* ZrIrBi [F4̄3m, cubic]: r2SCAN shifted to the HSE06 gap+SOC RI (long-wavelength limit) 4.08, high-frequency dielectric constant ε∞ 16.7, real part of the complex refractive index at 589 nm 4.82, energy at which direct absorption first reaches 1 per micrometre 0.87 eV, theoretical absorption threshold measured from the band-gap energy 0.09 eV, energy at which direct absorption first reaches 10 per micrometre 2.02 eV
* Mn2Co2Pd2GaAl [P-4m2]: r²SCAN interband imaginary permittivity ε″ at 0.5 eV 12, interband imaginary permittivity ε″ at 0.75 eV 2.8, interband imaginary permittivity ε″ at 1 eV 3.3, interband imaginary permittivity ε″ at 1.25 eV 7.1, interband imaginary permittivity ε″ at 1.5 eV 11, interband imaginary permittivity ε″ at 2 eV 22
* Sr6Sn2N [P-3m1]: r²SCAN distance between the nearest strontium and nitrogen atoms 2.56 Å, distance between the nearest strontium and tin atoms 3.64 Å
* V₆MoIr [Amm2, orthorhombic]: r²SCAN (remark: metallic, and in good metals electrons carry most of the heat) K/μ 3.16, longitudinal acoustic velocity 6.05 km s⁻¹, sound velocity vT (shear mode) 2.85 km s⁻¹, mean sound velocity vm 3.21 km s⁻¹, θD 402 K, κ_min 1.2 W/mK
* VO2 [Pnma]: HSE06 theoretical minimum direct energy gap 2.37 eV
* HfFe₄Rh [F4̄3m, cubic]: r²SCAN ħω_p (intraband, unscreened) 3.46 eV, ħω of the lowest plasmon 9.34 eV, localized surface plasmon resonance quality factor −ε1/ε2 at 633 nm 0.26, solar absorptance of an opaque sample 38 %, visible light transmittance of a 10 nm film 19 %, mean imaginary part of the interband dielectric function from 800 to 2500 nm 47
* La₄MgTe₇ [Cm, monoclinic]: r2SCAN+rVV10 average atomic basin volume of lanthanum from Bader analysis 23.7 Å^3, average atomic basin volume of magnesium from Bader analysis 7.0 Å^3, average atomic basin volume of tellurium from Bader analysis 44.7 Å^3
* CdPuF5 [C2/c]: r2SCAN+U distance between the nearest cadmium and fluorine atoms 2.17 Å, distance between the nearest plutonium and fluorine atoms 2.23 Å